First-principles data

We ran DFT (r2SCAN) on orthorhombic cupric fluoride (space group #58) (start: r²SCAN) and found that its starting DFT (r2SCAN) gap for G0W0 is 0.83 eV.

When tetragonal HfMoO6Ta (space group #102) (start: r²SCAN) is calculated with DFT (r2SCAN), the starting DFT (r2SCAN) gap for G0W0 is 1.59 eV.